Q: What does a collision-limit estimate on ωB97M-V//PBE0-D3(BJ) give for the gas-phase reaction Ti(MeCp)(OiPr)3 → Ti(MeCp)(OiPr)2 + OiPr (remark: not checked against measurements)?
A: The log10 of an upper bound on the high-pressure rate constant in s⁻¹ (200 °C) is -18.5, the log10 of an upper bound on the high-pressure rate constant in s⁻¹ (300 °C) is -11.7 and the log10 of an upper bound on the high-pressure rate constant in s⁻¹ (400 °C) is -6.9.

Q: What does a collision-limit estimate on r²SCAN-D4//PBE0-D3(BJ) give for the gas-phase reaction SnF3 → SnF2 + F (remark: not checked against measurements)?
A: The log10 of an upper bound on the high-pressure rate constant in s⁻¹ (200 °C) is -13.9, the log10 of an upper bound on the high-pressure rate constant in s⁻¹ (300 °C) is -8.6 and the log10 of an upper bound on the high-pressure rate constant in s⁻¹ (400 °C) is -4.9.

Task: estimate the a collision-limit estimate on r²SCAN-D4//PBE0-D3(BJ) result for the gas-phase reaction SiH2I2 → SiHI2 + H (remark: not checked against measurements).
Answer: log10 of an upper bound on the high-pressure rate constant in s⁻¹ (200 °C) -20.6, log10 of an upper bound on the high-pressure rate constant in s⁻¹ (300 °C) -14.0 and log10 of an upper bound on the high-pressure rate constant in s⁻¹ (400 °C) -9.4

Task: estimate the a collision-limit estimate on r²SCAN-D4//PBE0-D3(BJ) result for the gas-phase reaction Rh(acac)(chd) → Rh(acac) + chd (acac: acetylacetonato, chd: 1,3-cyclohexadiene) (remark: not checked against measurements; a ground state's spin is unsure).
Answer: log10 of an upper bound on the high-pressure rate constant in s⁻¹ (200 °C) -16.6, log10 of an upper bound on the high-pressure rate constant in s⁻¹ (300 °C) -10.1 and log10 of an upper bound on the high-pressure rate constant in s⁻¹ (400 °C) -5.6

Q: What does a collision-limit estimate on ωB97M-V//PBE0-D3(BJ) give for the gas-phase reaction BCl3 → BCl2 + Cl (remark: not checked against measurements)?
A: The log10 of an upper bound on the high-pressure rate constant in s⁻¹ (200 °C) is -38.1, the log10 of an upper bound on the high-pressure rate constant in s⁻¹ (300 °C) is -28.4 and the log10 of an upper bound on the high-pressure rate constant in s⁻¹ (400 °C) is -21.6.

Task: estimate the a collision-limit estimate on CCSD(T)//PBE0-D3(BJ) result for the gas-phase reaction GeMe3(NEtMe) → GeMe3 + NEtMe (remark: not checked against measurements).
Answer: log10 of an upper bound on the high-pressure rate constant in s⁻¹ (200 °C) -15.8, log10 of an upper bound on the high-pressure rate constant in s⁻¹ (300 °C) -9.6 and log10 of an upper bound on the high-pressure rate constant in s⁻¹ (400 °C) -5.3

Q: What does a collision-limit estimate on r²SCAN-D4//PBE0-D3(BJ) give for the gas-phase reaction PMe2(OiPr) → PMe2 + OiPr (remark: not checked against measurements)?
A: The log10 of an upper bound on the high-pressure rate constant in s⁻¹ (200 °C) is -16.9, the log10 of an upper bound on the high-pressure rate constant in s⁻¹ (300 °C) is -10.5 and the log10 of an upper bound on the high-pressure rate constant in s⁻¹ (400 °C) is -6.0.

Task: estimate the a collision-limit estimate on ωB97M-V//PBE0-D3(BJ) result for the gas-phase reaction CaEt2 → CaEt + Et (remark: not checked against measurements).
Answer: log10 of an upper bound on the high-pressure rate constant in s⁻¹ (200 °C) -2.4, log10 of an upper bound on the high-pressure rate constant in s⁻¹ (300 °C) 1.3 and log10 of an upper bound on the high-pressure rate constant in s⁻¹ (400 °C) 3.9

Q: What does a collision-limit estimate on r²SCAN-D4//PBE0-D3(BJ) give for the gas-phase reaction GaCl3(thf) → GaCl3 + THF (thf: tetrahydrofuran) (remark: not checked against measurements)?
A: The log10 of an upper bound on the high-pressure rate constant in s⁻¹ (200 °C) is 5.4, the log10 of an upper bound on the high-pressure rate constant in s⁻¹ (300 °C) is 7.7 and the log10 of an upper bound on the high-pressure rate constant in s⁻¹ (400 °C) is 9.2.

Task: estimate the a collision-limit estimate on PBE0-D3(BJ) result for the gas-phase reaction Ir(thd)(C2H4)2 → Ir(thd)(C2H4) + C2H4 (thd: 2,2,6,6-tetramethyl-3,5-heptanedionato) (remark: not checked against measurements).
Answer: log10 of an upper bound on the high-pressure rate constant in s⁻¹ (200 °C) -6.7, log10 of an upper bound on the high-pressure rate constant in s⁻¹ (300 °C) -2.2 and log10 of an upper bound on the high-pressure rate constant in s⁻¹ (400 °C) 1.0

Q: What does a collision-limit estimate on ωB97M-V//PBE0-D3(BJ) give for the gas-phase reaction SnMe2(OMe)2 → SnMe(OMe)2 + Me (remark: not checked against measurements)?
A: The log10 of an upper bound on the high-pressure rate constant in s⁻¹ (200 °C) is -13.0, the log10 of an upper bound on the high-pressure rate constant in s⁻¹ (300 °C) is -7.4 and the log10 of an upper bound on the high-pressure rate constant in s⁻¹ (400 °C) is -3.5.

Task: estimate the a collision-limit estimate on PBE0-D3(BJ) result for the gas-phase reaction MnCp(C2Me2)(CO)2 → MnCp(CO)2 + butyne (C2Me2: 2-butyne, butyne: 2-butyne) (remark: not checked against measurements; a ground state's spin is unsure).
Answer: log10 of an upper bound on the high-pressure rate constant in s⁻¹ (200 °C) 8.0, log10 of an upper bound on the high-pressure rate constant in s⁻¹ (300 °C) 10.1 and log10 of an upper bound on the high-pressure rate constant in s⁻¹ (400 °C) 11.6

Task: estimate the a collision-limit estimate on r²SCAN-D4//PBE0-D3(BJ) result for the gas-phase reaction SbH2Cl → SbH2 + Cl (remark: not checked against measurements).
Answer: log10 of an upper bound on the high-pressure rate constant in s⁻¹ (200 °C) -18.7, log10 of an upper bound on the high-pressure rate constant in s⁻¹ (300 °C) -12.6 and log10 of an upper bound on the high-pressure rate constant in s⁻¹ (400 °C) -8.3

Task: estimate the a collision-limit estimate on r²SCAN-D4//PBE0-D3(BJ) result for the gas-phase reaction Ti(MeCp)Me3 → Ti(MeCp)Me2 + Me (remark: not checked against measurements).
Answer: log10 of an upper bound on the high-pressure rate constant in s⁻¹ (200 °C) -7.1, log10 of an upper bound on the high-pressure rate constant in s⁻¹ (300 °C) -2.6 and log10 of an upper bound on the high-pressure rate constant in s⁻¹ (400 °C) 0.5

Task: estimate the a collision-limit estimate on CCSD(T)//PBE0-D3(BJ) result for the gas-phase reaction Co(CO)3 → Co(CO)2 + CO (remark: not checked against measurements).
Answer: log10 of an upper bound on the high-pressure rate constant in s⁻¹ (200 °C) 3.9, log10 of an upper bound on the high-pressure rate constant in s⁻¹ (300 °C) 6.2 and log10 of an upper bound on the high-pressure rate constant in s⁻¹ (400 °C) 7.9

Task: estimate the a collision-limit estimate on r²SCAN-D4//PBE0-D3(BJ) result for the gas-phase reaction [GaH2Me]2 → 2 GaH2Me (remark: not checked against measurements).
Answer: log10 of an upper bound on the high-pressure rate constant in s⁻¹ (200 °C) 5.1, log10 of an upper bound on the high-pressure rate constant in s⁻¹ (300 °C) 7.3 and log10 of an upper bound on the high-pressure rate constant in s⁻¹ (400 °C) 8.8

Task: estimate the a collision-limit estimate on r²SCAN-D4//PBE0-D3(BJ) result for the gas-phase reaction SiBr3 → SiBr2 + Br (remark: not checked against measurements).
Answer: log10 of an upper bound on the high-pressure rate constant in s⁻¹ (200 °C) -10.1, log10 of an upper bound on the high-pressure rate constant in s⁻¹ (300 °C) -5.5 and log10 of an upper bound on the high-pressure rate constant in s⁻¹ (400 °C) -2.3

Task: estimate the a collision-limit estimate on ωB97M(2)//PBE0-D3(BJ) result for the gas-phase reaction [La(NHtBu)3]2 → 2 La(NHtBu)3 (remark: not checked against measurements).
Answer: log10 of an upper bound on the high-pressure rate constant in s⁻¹ (200 °C) -4.6, log10 of an upper bound on the high-pressure rate constant in s⁻¹ (300 °C) -0.3 and log10 of an upper bound on the high-pressure rate constant in s⁻¹ (400 °C) 2.7

Q: What does a collision-limit estimate on r²SCAN-D4//PBE0-D3(BJ) give for the gas-phase reaction ZrH(OMe)3 → ZrH(OMe)2 + OMe (remark: not checked against measurements)?
A: The log10 of an upper bound on the high-pressure rate constant in s⁻¹ (200 °C) is -33.0, the log10 of an upper bound on the high-pressure rate constant in s⁻¹ (300 °C) is -23.8 and the log10 of an upper bound on the high-pressure rate constant in s⁻¹ (400 °C) is -17.4.

Task: estimate the a collision-limit estimate on CCSD(T)//PBE0-D3(BJ) result for the gas-phase reaction Ti(NCO)(OMe)3 → Ti(OMe)3 + NCO (remark: not checked against measurements).
Answer: log10 of an upper bound on the high-pressure rate constant in s⁻¹ (200 °C) -27.0, log10 of an upper bound on the high-pressure rate constant in s⁻¹ (300 °C) -18.6 and log10 of an upper bound on the high-pressure rate constant in s⁻¹ (400 °C) -12.8

Task: estimate the a collision-limit estimate on ωB97M(2)//PBE0-D3(BJ) result for the gas-phase reaction GeH3(iPr) → GeH3 + iPr (remark: not checked against measurements).
Answer: log10 of an upper bound on the high-pressure rate constant in s⁻¹ (200 °C) -14.7, log10 of an upper bound on the high-pressure rate constant in s⁻¹ (300 °C) -8.8 and log10 of an upper bound on the high-pressure rate constant in s⁻¹ (400 °C) -4.7

Q: What does a collision-limit estimate on PBE0-D3(BJ) give for the gas-phase reaction NbCl4(NEtMe) → NbCl4 + NEtMe (remark: not checked against measurements)?
A: The log10 of an upper bound on the high-pressure rate constant in s⁻¹ (200 °C) is -6.2, the log10 of an upper bound on the high-pressure rate constant in s⁻¹ (300 °C) is -1.7 and the log10 of an upper bound on the high-pressure rate constant in s⁻¹ (400 °C) is 1.4.

Q: What does a collision-limit estimate on r²SCAN-D4//PBE0-D3(BJ) give for the gas-phase reaction ZrCp2(OtBu)2 → ZrCp2(OtBu) + OtBu (remark: not checked against measurements)?
A: The log10 of an upper bound on the high-pressure rate constant in s⁻¹ (200 °C) is -21.2, the log10 of an upper bound on the high-pressure rate constant in s⁻¹ (300 °C) is -13.9 and the log10 of an upper bound on the high-pressure rate constant in s⁻¹ (400 °C) is -8.7.

Task: estimate the a collision-limit estimate on ωB97M-V//PBE0-D3(BJ) result for the gas-phase reaction MnCp(CO)2(NMe3) → MnCp(CO)2 + NMe3 (remark: not checked against measurements; unsure, as CCSD(T) disagrees; a ground state's spin is unsure).
Answer: log10 of an upper bound on the high-pressure rate constant in s⁻¹ (200 °C) 8.6, log10 of an upper bound on the high-pressure rate constant in s⁻¹ (300 °C) 10.7 and log10 of an upper bound on the high-pressure rate constant in s⁻¹ (400 °C) 12.1

Q: What does a collision-limit estimate on CCSD(T)//PBE0-D3(BJ) give for the gas-phase reaction ZrCl3(NHtBu) → ZrCl3 + NHtBu (remark: not checked against measurements)?
A: The log10 of an upper bound on the high-pressure rate constant in s⁻¹ (200 °C) is -25.6, the log10 of an upper bound on the high-pressure rate constant in s⁻¹ (300 °C) is -17.7 and the log10 of an upper bound on the high-pressure rate constant in s⁻¹ (400 °C) is -12.1.

Q: What does a collision-limit estimate on ωB97M(2)//PBE0-D3(BJ) give for the gas-phase reaction Ti(iBu)(OMe)3 → Ti(OMe)3 + iBu (remark: not checked against measurements)?
A: The log10 of an upper bound on the high-pressure rate constant in s⁻¹ (200 °C) is -3.5, the log10 of an upper bound on the high-pressure rate constant in s⁻¹ (300 °C) is 1.0 and the log10 of an upper bound on the high-pressure rate constant in s⁻¹ (400 °C) is 4.1.

Task: estimate the a collision-limit estimate on ωB97M-V//PBE0-D3(BJ) result for the gas-phase reaction V(NtBu)(OiPr)3 → V(NtBu)(OiPr)2 + OiPr (remark: not checked against measurements).
Answer: log10 of an upper bound on the high-pressure rate constant in s⁻¹ (200 °C) -16.3, log10 of an upper bound on the high-pressure rate constant in s⁻¹ (300 °C) -9.8 and log10 of an upper bound on the high-pressure rate constant in s⁻¹ (400 °C) -5.2

Task: estimate the a collision-limit estimate on r²SCAN-D4//PBE0-D3(BJ) result for the gas-phase reaction AlCl2Br → AlCl2 + Br (remark: not checked against measurements).
Answer: log10 of an upper bound on the high-pressure rate constant in s⁻¹ (200 °C) -28.1, log10 of an upper bound on the high-pressure rate constant in s⁻¹ (300 °C) -20.3 and log10 of an upper bound on the high-pressure rate constant in s⁻¹ (400 °C) -14.9

Q: What does a collision-limit estimate on PBE0-D3(BJ) give for the gas-phase reaction ZrCp(OtBu)3 → ZrCp(OtBu)2 + OtBu (remark: not checked against measurements)?
A: The log10 of an upper bound on the high-pressure rate constant in s⁻¹ (200 °C) is -28.0, the log10 of an upper bound on the high-pressure rate constant in s⁻¹ (300 °C) is -19.5 and the log10 of an upper bound on the high-pressure rate constant in s⁻¹ (400 °C) is -13.6.

Q: What does a collision-limit estimate on PBE0-D3(BJ) give for the gas-phase reaction CBr3 → CBr2 + Br (remark: not checked against measurements)?
A: The log10 of an upper bound on the high-pressure rate constant in s⁻¹ (200 °C) is -10.7, the log10 of an upper bound on the high-pressure rate constant in s⁻¹ (300 °C) is -6.0 and the log10 of an upper bound on the high-pressure rate constant in s⁻¹ (400 °C) is -2.7.

Task: estimate the a collision-limit estimate on PBE0-D3(BJ) result for the gas-phase reaction ReCp(CO)2(OH2) → ReCp(CO)2 + H2O (remark: not checked against measurements).
Answer: log10 of an upper bound on the high-pressure rate constant in s⁻¹ (200 °C) 6.7, log10 of an upper bound on the high-pressure rate constant in s⁻¹ (300 °C) 8.5 and log10 of an upper bound on the high-pressure rate constant in s⁻¹ (400 °C) 9.8

Q: What does a collision-limit estimate on CCSD(T)//PBE0-D3(BJ) give for the gas-phase reaction Nb(NtBu)Cl3 → Nb(NtBu)Cl2 + Cl (remark: not checked against measurements)?
A: The log10 of an upper bound on the high-pressure rate constant in s⁻¹ (200 °C) is -29.9, the log10 of an upper bound on the high-pressure rate constant in s⁻¹ (300 °C) is -21.5 and the log10 of an upper bound on the high-pressure rate constant in s⁻¹ (400 °C) is -15.5.